First-principles data

platinum (Pt) (space group Fm-3m), substitutional Cd on the Pt site at the (111) intrinsic stacking fault | r2SCAN meta-GGA | Bader charge of Cd at the site nearest the fault plane 0.75 e | d_min(Cd–X) at the site nearest the fault plane, X = any neighboring atom 2.807 Å | net atomic charge of Cd from Bader analysis, far from the fault 0.76 e | nearest-neighbor distance of Cd far from the fault 2.797 Å | relaxation volume at a bulk-like site far from the fault plane 2.8 Å3
molybdenum (Mo) (space group Im-3m), Cd replacing Mo at the peak of the γ-surface path for a 1/2[11-1] displacement on (112) | r2SCAN meta-GGA | Bader charge of Cd at the site nearest the fault plane -0.26 e | d_min(Cd–X) at the site nearest the fault plane, X = any neighboring atom 2.752 Å | net atomic charge of Cd from Bader analysis, far from the fault -0.25 e | nearest-neighbor distance of Cd far from the fault 2.801 Å | relaxation volume at a bulk-like site far from the fault plane 3.0 Å3
interstitial Cd in OSG (SiCOH) (a quarter of bridging linkages CH₂), q = 0, mean over supercells | r2SCAN meta-GGA (remark: the glass is a bond-switching model) | Bader atomic charge of Cd at the migration starting point 0.08 e | total spin magnetic moment at the initial NEB endpoint 0 μB | dNN(Cd) in the initial state of migration 3.26 Å | initial-state strain energy of the glass matrix for migration 0.00 eV
indium arsenide (InAs) (space group F-43m), substitutional Cd on the In site at the (111) intrinsic stacking fault, q = -1 | r2SCAN (VASP) | Bader charge of Cd at the site nearest the fault plane 0.6 e | closest cadmium–arsenic contact at the position nearest the plane of the fault 2.644 Å | off-center displacement of Cd at the site closest to the fault plane 0.01 Å | net atomic charge of Cd from Bader analysis, far from the fault 0.6 e | distance from Cd to its nearest As neighbor in the bulk-like region far from the fault 2.639 Å | Cd off-site displacement (far from the fault plane) 0.01 Å
Cd on free-standing divacancy graphene, as adsorbed | r2SCAN+rVV10 | net Bader charge of Cd 0.15 e | site-projected moment of Cd (Hirshfeld scheme) 0.00 μB | total magnetic moment 0 μB | shortest Cd-C distance 3.17 Å
isolated cadmium atom on a free-standing hexagonal BN monolayer with a quadruple vacancy, formed by removing one B atom and the three atoms bonded to it, as adsorbed | r2SCAN+rVV10 | net Bader charge of Cd 0.04 e | site-projected moment of Cd (Hirshfeld scheme) 0.00 μB | total magnetic moment 0 μB | shortest Cd-B distance 3.47 Å
copper (Cu) (space group Fm-3m), substitutional Cd on the Cu site at the (111) intrinsic stacking fault | r2SCAN meta-GGA | Bader charge of Cd at the site nearest the fault plane 0.19 e | d_min(Cd–X) at the site nearest the fault plane, X = any neighboring atom 2.599 Å | net atomic charge of Cd from Bader analysis, far from the fault 0.19 e | nearest-neighbor distance of Cd far from the fault 2.598 Å | relaxation volume at a bulk-like site far from the fault plane 8.5 Å3
an extra Cd atom in amorphous SiO2, charge +1, mean over cells' lowest sites | r2SCAN meta-GGA (remark: a learned potential made the glass) | net Bader charge of Cd 0.86 e | total magnetic moment 1 μB
one Cd atom on free-standing monolayer 1T-PtSe2 with one Se vacancy in the upper face, where it lands from below | r2SCAN+rVV10 | net Bader charge of Cd 0.38 e | site-projected moment of Cd (Hirshfeld scheme) 0.00 μB | total magnetic moment 0 μB | shortest Cd-Se distance 2.90 Å
added Cd atom in a-SiN:H (H content 20 at.%), q = 0, mean over supercells | r2SCAN meta-GGA (remark: the glass is a bond-switching model) | Bader atomic charge of Cd at the migration starting point 0.42 e | total spin magnetic moment at the initial NEB endpoint 0 μB | dNN(Cd) in the initial state of migration 2.39 Å | initial-state strain energy of the glass matrix for migration 1.69 eV
cadmium interstitial in amorphous Al₂O₃, q = +2, mean over supercells | r2SCAN meta-GGA (remark: a learned potential made the glass) | Bader atomic charge of Cd at the migration starting point 1.31 e | total spin magnetic moment at the initial NEB endpoint 0 μB | dNN(Cd) in the initial state of migration 2.18 Å | initial-state strain energy of the glass matrix for migration 2.27 eV
GaN (space group P63mc), Cd on Ga's site at the I2 stacking fault on (0001), charge -1 | r2SCAN meta-GGA | Bader charge of Cd at the site nearest the fault plane 0.99 e | d_min(Cd–X) at the site nearest the fault plane, X = any neighboring atom 2.171 Å | net atomic charge of Cd from Bader analysis, far from the fault 1.01 e | nearest-neighbor distance of Cd far from the fault 2.178 Å
cadmium interstitial in hydrogenated SiCN glass, 39 at.% hydrogen, charge state +1, averaged over the lowest-energy site in each cell | r2SCAN meta-GGA (remark: the glass is a bond-switching model) | net Bader charge of Cd 0.64 e | total magnetic moment 1 μB
single Cd atom on freestanding 1H-phase WSe₂ monolayer with two Se vacancies on opposite faces at nearest sites, as adsorbed | r2SCAN+rVV10 | net Bader charge of Cd 0.04 e | site-projected moment of Cd (Hirshfeld scheme) 0.00 μB | total magnetic moment 0 μB | shortest Cd-Se distance 3.80 Å | shortest Cd-W distance 4.12 Å